At the r2SCAN level, a neutral missing O atom in Cd3UO6 (#14) shows a change of the net moment by a vacancy of 0.00 μB.
At the r2SCAN level, a neutral missing Se atom in olivine-type Mg2SnSe4 shows a change of the net moment by a vacancy of 0.00 μB.